DFT results

compound & space group & case & method & remark & result \\
\hline
GdBi & Fm-3m & (001) surface, 15.7 Å film & DFT (PBEsol) & - & mean nearest-neighbour (NN) spacing 3.113 Å; slab thickness between the outermost nuclei 12.84 Å; minimum atomic pair distance r_min 3.064 Å \\
LaRhGe & P6_3/mmc & (11-20)-oriented surface, 8.5 Å film & DFT (r2SCAN) & - & mean nearest-neighbour (NN) spacing 2.600 Å; slab thickness between the outermost nuclei 6.830 Å; minimum atomic pair distance r_min 2.405 Å \\
Fe2Co4CGe2 & - & slab model of the (101) surface, about 12 Å thick ({111} on the underlying cubic axes), with Ir for the outermost Co & DFT (PBEsol) & - & mean nearest-neighbour (NN) spacing 2.003 Å; height difference Δz between the highest and lowest atoms 11.48 Å; separation between a replacement atom and the closest atom in the rest of the thin film 2.043 Å \\
CdS & P4_2/mnm & (110)-oriented surface, 12.5 Å film & DFT (r2SCAN) & - & mean nearest-neighbour (NN) spacing 2.443 Å; slab thickness between the outermost nuclei 11.72 Å; minimum atomic pair distance r_min 2.344 Å \\
CuSn2 & Pnma & (001)-oriented surface, 5.9 Å film & DFT (r2SCAN) & - & mean nearest-neighbour (NN) spacing 2.679 Å; slab thickness between the outermost nuclei 3.945 Å; minimum atomic pair distance r_min 2.519 Å \\
MoVPt2Se8 & P2 & ultrathin sheet, 1 layer & r2SCAN+rVV10 & doubtful & mean nearest-neighbour (NN) spacing 2.457 Å; height difference Δz between the highest and lowest atoms 3.340 Å; unit cell dimension a 6.185 Å; length of lattice vector b 6.896 Å \\
LaC8 & P6/mmm & (10-11) surface, 12.7 Å film & DFT (r2SCAN) & - & mean nearest-neighbour (NN) spacing 1.551 Å; slab thickness between the outermost nuclei 10.50 Å; minimum atomic pair distance r_min 1.418 Å \\
Hf2Zr2NbN5 & I4mm & (110)-oriented surface, 4.5 Å film & DFT (r2SCAN) & - & mean nearest-neighbour (NN) spacing 2.175 Å; slab thickness between the outermost nuclei 2.606 Å; minimum atomic pair distance r_min 2.109 Å \\
La2Cu2O5 & Pbam & (010)-oriented surface, 5.2 Å film & DFT (r2SCAN) & - & mean nearest-neighbour (NN) spacing 2.000 Å; slab thickness between the outermost nuclei 4.137 Å; minimum atomic pair distance r_min 1.891 Å \\
KCuO2 & Cmcm & (100)-oriented surface, 6.7 Å film & hybrid DFT (HSE06) & - & mean nearest-neighbour (NN) spacing 2.000 Å; slab thickness between the outermost nuclei 4.402 Å; minimum atomic pair distance r_min 1.807 Å \\
NbMnCoGa & - & slab model of the (110) surface, about 10 Å thick, with Fe for the outermost Co & DFT (PBEsol) & - & mean nearest-neighbour (NN) spacing 2.486 Å; height difference Δz between the highest and lowest atoms 8.569 Å; separation between a replacement atom and the closest atom in the rest of the thin film 2.408 Å \\
ordered Cd0.2Zn0.8Se0.4Te0.6 & Cm & (010)-oriented surface, 4.2 Å film & hybrid DFT (HSE06) & - & mean nearest-neighbour (NN) spacing 2.490 Å; slab thickness between the outermost nuclei 3.168 Å; minimum atomic pair distance r_min 2.380 Å \\
Hf3ZnGa3 & C2/m & (001)-oriented surface, 12.3 Å film & DFT (r2SCAN) & - & mean nearest-neighbour (NN) spacing 2.585 Å; slab thickness between the outermost nuclei 10.93 Å; minimum atomic pair distance r_min 2.406 Å \\
Ta3Au2 & I4/mmm & (001)-oriented surface, 22.8 Å film & DFT (r2SCAN) & - & mean nearest-neighbour (NN) spacing 2.830 Å; slab thickness between the outermost nuclei 21.47 Å; minimum atomic pair distance r_min 2.821 Å \\
Ca5PdAg4 & P4/mmm & (101)-oriented surface, 10.6 Å film & DFT (r2SCAN) & - & mean nearest-neighbour (NN) spacing 3.012 Å; slab thickness between the outermost nuclei 10.19 Å; minimum atomic pair distance r_min 2.817 Å \\
HfNbAu & P4/nmm & (100)-oriented surface, 8.5 Å film & DFT (r2SCAN) & - & mean nearest-neighbour (NN) spacing 2.763 Å; slab thickness between the outermost nuclei 6.913 Å; minimum atomic pair distance r_min 2.690 Å \\
YSc2N3 & Cmcm & (100)-oriented surface, 11.4 Å film & hybrid DFT (HSE06) & - & mean nearest-neighbour (NN) spacing 2.094 Å; slab thickness between the outermost nuclei 9.558 Å; minimum atomic pair distance r_min 1.987 Å \\
Zr4ZnIn & C2/m & (110) surface, 14.5 Å film & DFT (r2SCAN) & - & mean nearest-neighbour (NN) spacing 2.894 Å; slab thickness between the outermost nuclei 12.28 Å; minimum atomic pair distance r_min 2.820 Å \\
Nb & Fd-3m & (111)-oriented surface, 6.6 Å film & DFT (r2SCAN) & - & mean nearest-neighbour (NN) spacing 2.732 Å; slab thickness between the outermost nuclei 4.266 Å; minimum atomic pair distance r_min 2.630 Å \\
Ti3Zn2N & P4_132 & (001)-oriented surface, 5.1 Å film & DFT (r2SCAN) & - & mean nearest-neighbour (NN) spacing 2.138 Å; slab thickness between the outermost nuclei 4.478 Å; minimum atomic pair distance r_min 1.853 Å \\
Ta6Nb & R-3 & (10-10)-oriented surface, 10.6 Å film & DFT (r2SCAN) & - & mean nearest-neighbour (NN) spacing 2.765 Å; slab thickness between the outermost nuclei 9.736 Å; minimum atomic pair distance r_min 2.667 Å \\
TlPbBr3 & Cmcm & (100) surface, 8.7 Å film & hybrid DFT (HSE06) & - & mean nearest-neighbour (NN) spacing 2.918 Å; slab thickness between the outermost nuclei 7.226 Å; minimum atomic pair distance r_min 2.769 Å \\
Na2HgF4 & C2/m & (001)-oriented surface, 15.3 Å film & hybrid DFT (HSE06) & - & mean nearest-neighbour (NN) spacing 2.221 Å; slab thickness between the outermost nuclei 12.87 Å; minimum atomic pair distance r_min 2.145 Å \\
Sc2Cu2Zn3 & C2/m & (100)-oriented surface, 8.3 Å film & DFT (r2SCAN) & - & mean nearest-neighbour (NN) spacing 2.490 Å; slab thickness between the outermost nuclei 6.341 Å; minimum atomic pair distance r_min 2.439 Å \\
ScHf4Zn5 & P4/mmm & (110)-oriented surface, 6.9 Å film & DFT (r2SCAN) & - & mean nearest-neighbour (NN) spacing 2.801 Å; slab thickness between the outermost nuclei 4.897 Å; minimum atomic pair distance r_min 2.748 Å \\
CuIn2Se3Cl & Cm & (010)-oriented surface, 8.2 Å film & DFT (r2SCAN) & - & mean nearest-neighbour (NN) spacing 2.427 Å; slab thickness between the outermost nuclei 7.268 Å; minimum atomic pair distance r_min 2.270 Å \\
Ti3CoS6 & R-3 & (11-20) surface, 11.5 Å film & DFT (r2SCAN) & - & mean nearest-neighbour (NN) spacing 2.307 Å; slab thickness between the outermost nuclei 11.30 Å; minimum atomic pair distance r_min 2.218 Å \\
K2Ag2GeSe4 & Fddd & (010) surface, 10.2 Å film & DFT (r2SCAN) & - & mean nearest-neighbour (NN) spacing 2.599 Å; slab thickness between the outermost nuclei 9.757 Å; minimum atomic pair distance r_min 2.348 Å \\
Sc4IrCo2 & R-3m & (10-11)-oriented surface, 11.2 Å film & DFT (r2SCAN) & - & mean nearest-neighbour (NN) spacing 2.572 Å; slab thickness between the outermost nuclei 10.39 Å; minimum atomic pair distance r_min 2.388 Å \\
Rh3CuGa4 & I4/mmm & (100)-oriented surface, 4.0 Å film & DFT (PBEsol) & - & mean nearest-neighbour (NN) spacing 2.478 Å; slab thickness between the outermost nuclei 2.659 Å; minimum atomic pair distance r_min 2.408 Å \\
Mg3Ir2CuIn3 & P-62m & (10-10)-oriented surface, 13.2 Å film & DFT (r2SCAN) & - & mean nearest-neighbour (NN) spacing 2.699 Å; slab thickness between the outermost nuclei 11.74 Å; minimum atomic pair distance r_min 2.648 Å \\
FeCo4Ni8 & C2/m & (110) surface, 9.5 Å film & DFT (PBEsol) & - & mean nearest-neighbour (NN) spacing 2.389 Å; slab thickness between the outermost nuclei 8.951 Å; minimum atomic pair distance r_min 2.323 Å \\